Simulation summary

compound	symmetry	method	remark	mean electron effective mass [m_e]
ZnNi₃O₇	R3̄	AM05	-	1.60
Sr2AuO2I	R-3m	vdW-DF	doubtful	0.60